Computed values

| Formula | Case | Method | Remark | Energy with respect to surface-adsorbed N [eV] |
|---|---|---|---|---|
| subsurface N interstitial in NiAl(110) (Al/Ni termination) | the most weakly bound atom of an adsorbed layer of 5.7 N atoms/nm² (4 per cell), with the others left on the surface, most stable site 2.15 to 4.3 Å deep | rev-vdW-DF2 | this method missed its lab check on pure metals | 0.36 |